We ran r²SCAN+rVV10 on the etch step (*N)2SiF2 + HF(g) + NH3(g) → (*N)SiF3 + *NH + NH3(g) (HF breaking the Si-N back bond, with NH3 as the proton's relay; once the site has reacted with 1 HF) on amorphous Si3N4 with 4.3 F and 4.3 NH per nm² (at the Si that starts bonded to F at 1.58, F at 1.58, N at 1.72 and N at 1.74 Å, whose 1.72 Å bond breaks, 1.16 nm² cell) (remark: a lower adsorbed state, with the proton already passed, may exist; one patch of a glass that a learned potential made; one site of one small amorphous model; the surface is metastable, as it has a lower form) and found that its zero-point energy correction to the barrier relative to the adsorbed reactant is -0.04 eV and its vibrational zero-point term in the energy of co-adsorption of both unreacted molecules is 0.15 eV.
When the etch step (*Si)SiHCl2 + H2O(g) → *SiH + SiHCl2(OH)(g) (H2O breaking the last Si-Si back bond) on H-terminated Si(111) (one H per surface Si atom) (in-plane cell area of 1.15 nm²) is calculated with r²SCAN+rVV10, the zero-point energy correction to the barrier relative to the adsorbed reactant is -0.04 eV, the transition-state ZPVE relative to that of the separated reactants is -0.01 eV, the ZPE correction to E_ads (before reaction) is 0.03 eV and the vibrational zero-point energy of the separated products relative to that of the separated reactants is -0.01 eV.
We ran r²SCAN+rVV10 on the etch step (*O)3Si(OH) + HF(g) → (*O)2SiF(OH) + *OH (HF breaking the Si-O back bond) on a-SiO₂ (1.4 free OH nm⁻²) (Si center with Si-O distances of 1.62, 1.63, 1.65 and 1.66 Å before reaction, 1.66 Å bond cleaved, 1.45 nm² simulation cell) (remark: one patch of a glass that a learned potential made; one site of one small amorphous model; the surface is metastable, as it has a lower form) and found that its zero-point energy correction to the barrier relative to the adsorbed reactant is -0.05 eV, its transition-state ZPVE relative to that of the separated reactants is 0.02 eV, its ZPE correction to E_ads (before reaction) is 0.07 eV and its zero-point energy difference, product minus isolated reactants is 0.10 eV.
We ran r²SCAN+rVV10 on the reaction SiH3CH3(g) → SiH2CH3* + H* (dissociative adsorption) at the two atoms of one dimer (bare Ge and bare Ge) on clean Si(001)-2×1 (2.36 nm² cell) and found that its ZPE correction to the activation barrier, relative to the adsorbed state is -0.04 eV, its change in the transition-state energy on including ZPE, versus separated reactants is -0.02 eV, its ΔZPE_ads before reaction is 0.02 eV and its zero-point vibrational contribution to the energy of reaction, with the separated reactants as the zero of energy and the product as the final state is 0.03 eV.
We ran r²SCAN+rVV10 on the reaction Cl* + H* → HCl(g) (recombinative desorption) at an atom of a step's edge and the lower terrace's nearest (Si-Cl and C-H) on otherwise hydrogen-terminated 4H-SiC(000-1) surface with steps one bilayer high (surface supercell of 2.62 nm²) (remark: the saddle may be that of another motion) and found that its zero-point correction to the activation barrier is -0.18 eV.
We ran r²SCAN+rVV10 on the reaction BCl3(g) + H* → BCl2* + HCl(g) (exchange with a surface group; the two bonds swap partners) at a surface Ge atom on H-passivated Ge(111) (surface supercell of 1.25 nm²) and found that its ZPE correction to the activation barrier, relative to the adsorbed state is -0.05 eV, its change in the transition-state energy on including ZPE, versus separated reactants is -0.05 eV, its ΔZPE_ads before reaction is 0.01 eV and its zero-point vibrational contribution to the energy of reaction, from isolated reactants to isolated products is -0.04 eV.